Calculated properties

PBEsol gives magnesium sesquicarbide in C2/m (under uniaxial strain of +3.6% in the [001] direction) a lowest optical phonon at the zone centre (negative if imaginary) of 228.0 cm⁻¹.
PET-OMAD-S (machine-learned potential) gives Mg2Pd3Sb in P-3m1 a lowest optical phonon at the zone centre (negative if imaginary) of 75.30 cm⁻¹.
PBEsol gives MgZnO2 in Cmmm (at 1.5 GPa) (remark: doubtful: the pseudopotential, basis or grid may have caused an error) a lowest optical phonon at the zone centre (negative if imaginary) of 63.96 cm⁻¹.
PBEsol predicts that Y2RhCdAl4 in Amm2 has a lowest optical phonon at the zone centre (negative if imaginary) of 101.6 cm⁻¹, an electron-phonon coupling constant λ of 0.300 and an electrons' mean free path at 300 K of 7.246 nm.
HSE06 gives SrGa3Si in I4mm a lowest optical phonon at the zone centre (negative if imaginary) of 87.16 cm⁻¹.
rVV10 predicts that Bi2STeSe in P2/m has a lowest optical phonon at the zone centre (negative if imaginary) of 36.48 cm⁻¹.
r2SCAN predicts that Al3PAsSb in Cm has a lowest optical phonon at the zone centre (negative if imaginary) of 84.48 cm⁻¹, a mean lattice thermal conductivity at 300 K of 36.73 W/(m K) and a mean lattice thermal conductivity at 300 K with a single isotope of each element of 37.27 W/(m K).
HSE06 gives InGa3AlN5 in R3m (+0.8% biaxial strain in the (0001) plane) a lowest optical phonon at the zone centre (negative if imaginary) of 71.91 cm⁻¹.
r2SCAN predicts that Pb2Zn4S5Se in R3m has a lowest optical phonon at the zone centre (negative if imaginary) of -27.49 cm⁻¹.
PET-MAD-S 1.6 (machine-learned potential) predicts that MgTaCu2 in Pmmm has a lowest optical phonon at the zone centre (negative if imaginary) of 129.6 cm⁻¹.
PBEsol gives ordered Sn0.4Si0.6 in R-3m a lowest optical phonon at the zone centre (negative if imaginary) of 40.78 cm⁻¹, a mean lattice thermal conductivity at 300 K of 29.08 W/(m K), a lattice thermal conductivity across the c axis at 300 K of 32.91 W/(m K), a lattice thermal conductivity along the c axis at 300 K of 21.41 W/(m K) and a mean lattice thermal conductivity at 300 K with a single isotope of each element of 32.19 W/(m K).
PBEsol predicts that fluorite-type PtAl2 in Fm-3m (-3.6% uniaxial strain along [001], other dimensions held) has a lowest optical phonon at the zone centre (negative if imaginary) of 254.8 cm⁻¹.
EAM (force field) predicts that Ti2W in I4/mmm (-3% biaxial strain in the (001) plane) (remark: doubtful: it relaxed to a cell whose proportions differ from the given one's by over 8%) has a lowest optical phonon at the zone centre (negative if imaginary) of 157.3 cm⁻¹.
LDA predicts that RbSrH2F in P4/mmm (on the lattice of RbCaH2F) has a lowest optical phonon at the zone centre (negative if imaginary) of -362.8 cm⁻¹.
HSE12s predicts that Lu3RhNi2 in P4/mmm has a lowest optical phonon at the zone centre (negative if imaginary) of 53.08 cm⁻¹.
MACE-MPA-0 (machine-learned potential) gives Pb3SnO in Pm-3m (on the lattice of Ca3SnO) a lowest optical phonon at the zone centre (negative if imaginary) of 41.01 cm⁻¹.